DFT results

SnAu₂S₂Te (space group Cmc2₁, No. 36) / PET-OMAD-S+D3(BJ) (machine-learned potential) (remark: doubtful: it relaxed to a cell whose proportions differ from the given one's by over 8%) / volume: 23.9 Å³ per atom
Heusler Fe₂MnSi, Co_Si center, 1 in every 8 substituted / r²SCAN / average DOS within approximately ±0.4 eV of the Fermi level: 0.970 states/eV per atom / spin polarization around the Fermi energy: 3.23 % / total magnetization of the cell: 43.45 μ_B / largest local magnetic moment (spin contribution): 2.113 μ_B
Fr2PtI6, (111) film, about 13 Å thick (on the ordered crystal's own axes) / PBEsol / IP: 5.38 eV
InMg₂SrGe (space group I4mm, No. 107) / r²SCAN+SOC / heat of formation: -0.47 eV/atom
Zn₂Au₂Pd₅ (space group C2/m, No. 12), neutral v_Pd center (next to 2 Au, 6 Pd and 4 Zn), 36-atom simulation cell / r²SCAN / average DOS within approximately ±0.4 eV of the Fermi level: 0.437 states/eV per atom
ordered W₀.₂₅Mo₀.₇₅S₁.₇₅Te₀.₂₅ (space group Pm, No. 6), neutral v_S center (site 7 of 7), 24-atom simulation cell / r²SCAN+D3(BJ) / computed E_LUMO − E_HOMO: 0.032 eV
PbAgI₃ (space group Cmc2₁, No. 36), free-standing 2D crystal, layer count 1 / HSE12s / computed minimum direct energy gap: 3.344 eV
rutile WO₂ (space group P4₂/mnm, No. 136) / PBEsol / average DOS within approximately ±0.4 eV of the Fermi level: 0.310 states/eV per atom
Bi₂La₃Te (space group P3̄m1, No. 164) / r²SCAN / volume: 36.1 Å³ per atom
Cu₂RuTa (space group I4/mmm, No. 139), (100) surface plane, film 7.3 angstroms in thickness / HSE06 (remark: doubtful: it includes the strain energy of another functional's geometry) / γ_surf: 2.40 J/m2
NbWIr6 (space group P-6m2), neutral Ir vacancy (site 1 of 2), 24-atom cell, from the pure elements / PBEsol / E_form: 2.99 eV
ordered MgSe₀.₇₅S₀.₂₅ (space group R3m, No. 160) / HSE06 / Debye temperature derived from elastic moduli: 209.6 K
Mo₂Ta₃ (space group I4/mmm, No. 139), (110) surface plane, film 4.5 angstroms in thickness / HSE06 / computed band gap: 0.00 eV
Sc5SnBi4 (space group I4/m), (110) surface, 6.6 Å film / HSE06 / computed band gap: 0.00 eV
Ta4W5Mo (space group P4/mmm), (110) surface, 9.0 Å film / BEEF-vdW / work function: 4.88 eV
Ru9Ir (space group P-6m2) / PBEsol / elastic constant C44: 196.1 GPa / Poisson's ratio (Hill): 0.250